Calculations on rhombohedral Fe17La2 (space group #166) (under biaxial strain of +2% in the (0001) plane, other dimensions fixed) with PBEsol yield a mean nearest-neighbour (NN) spacing of 2.467 Å, a shortest Fe–neighbor distance in the first coordination shell of 2.348 Å and a longest Fe–X distance (X = first-shell neighbor) of 2.682 Å. With PBEsol, we obtain for YNiO2 (space group P4/mmm) (on the lattice of LaNiO2) a mean nearest-neighbour (NN) spacing of 2.097 Å and a mean Y-site bond distance (CN = 8) of 2.566 Å. Calculations on Sr2ScRuO6 (space group P-1) (on the lattice of Sr2LaRuO6) with PBEsol yield a mean nearest-neighbour (NN) spacing of 2.168 Å and a mean Sc-site bond distance (CN = 6) of 2.189 Å. Calculations on tetragonal SnAu3 (space group #139) with r2SCAN yield a mean nearest-neighbour (NN) spacing of 2.970 Å, an a-axis lattice constant of 4.338 Å, a c-axis lattice parameter of 8.116 Å and a mean Sn-site bond distance (CN = 8) of 2.970 Å. With r2SCAN+rVV10, we obtain for monoclinic C6H18Br2N2Pd (space group #12) (at the lattice parameters of C6H18Cl2N2Pd) a mean nearest-neighbour (NN) spacing of 1.202 Å and a mean Br-site bond distance (CN = 3) of 2.427 Å. With PBEsol, we obtain for quaternary Heusler CrFeCoGe (space group F-43m) (+1.6% biaxial strain in the (001) plane, other dimensions held) a mean nearest-neighbour (NN) spacing of 2.467 Å, a shortest Co–neighbor distance in the first coordination shell of 2.467 Å and a longest Co–X distance (X = first-shell neighbor) of 2.467 Å. With r2SCAN, we obtain for ZrS (space group P4/nmm) (+3% biaxial strain in the (110) plane, other dimensions held) a mean nearest-neighbour (NN) spacing of 2.625 Å, a shortest S–neighbor distance in the first coordination shell of 2.625 Å and a longest S–X distance (X = first-shell neighbor) of 3.022 Å. Calculations on hexagonal lutetium(III) fluoride (space group #176) with PBEsol yield a mean nearest-neighbour (NN) spacing of 2.236 Å, an a-axis lattice constant of 5.768 Å, a c-axis lattice parameter of 3.482 Å and a mean Lu-site bond distance (CN = 9) of 2.268 Å. With r2SCAN, we obtain for cubic caesium lead chloride (space group #221) (uniaxially strained by +3% along [110], zero transverse strain) a mean nearest-neighbour (NN) spacing of 3.089 Å, a shortest Cl–neighbor distance in the first coordination shell of 2.837 Å and a longest Cl–X distance (X = first-shell neighbor) of 2.880 Å. Calculations on hexagonal SnGaFeZr6 (space group #174) (under biaxial strain of -3% in the (0001) plane, other dimensions fixed) with r2SCAN yield a mean nearest-neighbour (NN) spacing of 2.716 Å, a shortest Sn–neighbor distance in the first coordination shell of 2.970 Å and a longest Sn–X distance (X = first-shell neighbor) of 3.391 Å. With HSE06, we obtain for orthorhombic strontium tin oxide (space group #74) (under biaxial strain of +2% in the (100) plane, other dimensions fixed) a mean nearest-neighbour (NN) spacing of 2.176 Å, a shortest O–neighbor distance in the first coordination shell of 2.074 Å and a longest O–X distance (X = first-shell neighbor) of 2.095 Å. With r2SCAN, we obtain for trigonal TlMgO6Br (space group #149) (at the lattice parameters of MgTlO6I) (remark: doubtful: two programs disagree under PBEsol) a mean nearest-neighbour (NN) spacing of 1.900 Å and a mean Br-site bond distance (CN = 6) of 1.817 Å. Calculations on GaV2C MAX phase (under biaxial strain of +2.4% in the (10-10) plane, other dimensions fixed) with r2SCAN yield a mean nearest-neighbour (NN) spacing of 2.201 Å, a shortest V–neighbor distance in the first coordination shell of 2.016 Å and a longest V–X distance (X = first-shell neighbor) of 2.036 Å. With HSE06, we obtain for Y3NbO7 (space group Pnma) (on the lattice of La3NbO7) a mean nearest-neighbour (NN) spacing of 2.118 Å and an avg. 1NN shell distance (Y site) of 2.468 Å. Calculations on hexagonal RuPbO3 (space group #194) (at the lattice parameters of BaRuO3) with r2SCAN yield a mean nearest-neighbour (NN) spacing of 2.128 Å and a mean Pb-site bond distance (CN = 12) of 2.878 Å. Calculations on monoclinic PtPdCo6Cr8 (space group #10) (at the lattice parameters of Ti8Co6PdPt) with r2SCAN yield a mean nearest-neighbour (NN) spacing of 2.527 Å and a mean Cr-site bond distance (CN = 14) of 2.807 Å.